Computed values

## WGeSi in I4mm, In dopant on a Ge site (In_Ge), 1 out of 9
DFT-PBEsol results
substitutional energy: 1.39 eV

## GeSb2SeTe3, free-standing 2D crystal
DFT-PBEsol results
remark: doubtful
electron affinity (EA): 4.78 eV